With HSE, we obtain for Ca on Al's site next to Mg on Al's site in α-Al2O3 (space group R-3c) (charge -1, spin 1/2, about C1 symmetry, nucleus: O with 2 Al at 1.85 to 1.92 Å, 1 Mg at 1.99 Å and 1 Ca at 2.12 Å, with the most spin) a net p spin on the atom (in its PAW sphere) of 0.425 electrons. Calculations on a nearest-neighbor Ca_Hf–N_O pair in m-HfO2 (charge -2, spin 1/2, on the O site with 4 Hf at a mean 2.20 Å, about C1 symmetry, nucleus: O with 2 Hf at 1.96 to 2.04 Å and 1 Ca at 2.21 Å, 2.69 Å from the atom with the most spin) with HSE yield a net p spin on the atom (in its PAW sphere) of 0.021 electrons. With HSE, we obtain for a nearest-neighbor Hf_Zr–O_i pair in monoclinic ZrO2 (space group P21/c) (charge -1, spin 1/2, about C1 symmetry, nucleus: O with 1 Hf at 2.05 Å and 2 Zr at 2.07 to 2.12 Å, 4.48 Å from the atom with the most spin) (remark: this charge is never the stable one) a net p spin on the atom (in its PAW sphere) of 0.014 electrons. With HSE, we obtain for a nearest-neighbor Ca_Ga–Ga_i pair in monoclinic Ga2O3 (charge +1, spin 1/2, on the Ga site with 6 O at a mean 2.00 Å, about C1 symmetry, nucleus: O with 4 Ga at 1.90 to 2.11 Å, 2.92 Å from the atom with the most spin) (remark: this charge is never the stable one) a net p spin on the atom (in its PAW sphere) of 0.047 electrons. Calculations on a nearest-neighbor Be_B–V_N pair in h-BN (space group P63/mmc) (at the measured lattice, charge +1, spin 1/2, about Cs symmetry, nucleus: N with 3 B at 1.38 to 1.48 Å, 1.38 Å from the atom with the most spin, mean of 2 alike, the lower in isotropic coupling's size of 2 such) with HSE (remark: this charge is never the stable one) yield a net p spin on the atom (in its PAW sphere) of 0.010 electrons.